DFT results

silver zirconium selenide (Ag2ZrSe3) [C2/m, monoclinic]
functional: DFT-r2SCAN
bulk modulus: 39 GPa

Mn7Si3O14 [P21, monoclinic]
functional: DFT-r2SCAN
bulk modulus: 119 GPa

CaSiP2 [P41212]
functional: DFT-r2SCAN
bulk modulus: 65 GPa

MgTeO4 [P2/c]
functional: DFT-r2SCAN
bulk modulus: 141 GPa